DFT results

With DFT-HSE06, we obtain for a Li_Ag center (next to 3 In and 6 Sr) in Ag1 In1 Sr1 in P31m, no. 157 (1/9 substitution) a mean density of states in a window of roughly ±0.4 eV centred on EF of 0.503 states/eV per atom.

With DFT-HSE06, we obtain for a neutral Cᵢ center in Rh6 V1 W1 in P6̄m2, no. 187 (calculated in a cell of 24 atoms) a mean density of states in a window of roughly ±0.4 eV centred on EF of 0.546 states/eV per atom.

With DFT-HSE06, we obtain for a neutral Mgᵢ center in Ca2 Mg1 P3 Pt7 in I4̄m2, no. 119 (calculated in a cell of 26 atoms) a mean density of states in a window of roughly ±0.4 eV centred on EF of 0.230 states/eV per atom.

With r2SCAN+SOC, we obtain for a neutral V_Zr center (next to 2 C and 4 N) in C1 Hf6 N7 Zr2 in Pmmm, no. 47 (calculated in a cell of 32 atoms) a mean density of states in a window of roughly ±0.4 eV centred on EF of 0.232 states/eV per atom.

Calculations on 4H-Ag in P63/mmc with r2SCAN-L (remark: doubtful: the k-mesh, or the interpolation on it, may be too coarse) yield a mean density of states in a window of roughly ±0.4 eV centred on EF of 0.273 states/eV per atom.

Calculations on A15 V3Ge in Pm-3n with DFT-r2SCAN yield a mean density of states in a window of roughly ±0.4 eV centred on EF of 1.200 states/eV per atom.

With DFT-r2SCAN, we obtain for orthorhombic TiPd martensite a mean density of states in a window of roughly ±0.4 eV centred on EF of 1.077 states/eV per atom.

Calculations on a neutral Srᵢ center in Au2 Ga1 Sr1 Zn1 in I4̄m2, no. 119 (calculated in a cell of 25 atoms) with TM yield a mean density of states in a window of roughly ±0.4 eV centred on EF of 0.398 states/eV per atom.